First-principles data

r2SCAN gives Re on Hf's site at the I2 stacking fault on (0001) in Hf [P63/mmc] a nearest-neighbour distance of Re at the site closest to the fault plane of 3.006 Å, a d_NN(Re) far from the fault of 2.752 Å and a relaxation volume far from the fault of -8.0 Å3.
r2SCAN gives Re on Si's site at the 90° Shockley partial in Si [Fd-3m] (Burgers vector 1/6⟨112⟩, line along ⟨110⟩, glide plane (111), core structure: glide set, with the double-period reconstruction, one defect per 15.4 Å of line) a nearest-neighbour distance of Re in the bulk, charge state -1 of 2.34 Å and a Löwdin atomic charge on Re in the bulk (q = -1) of 0.06 e.